Calculated properties

Compound  Case  Method  Remark  Stable charge state at the VBM of amorphous La2O3 [e]  Stable charge q with the Fermi energy at the amorphous La2O3 conduction-band edge [e]
O-vacancy defect near the interface of an amorphous La2O3 film on amorphous SiO2  0.8 Å from interface 2 in a-La2O3, coordinated by 3 La and 1 Si  hybrid DFT (HSE06)  one site in one model; shallow levels aren't counted; the defect moves or rebonds away from this site; a nearby site is lower; a lower state of another sort isn't counted; a lower structure may be missing  2  0.00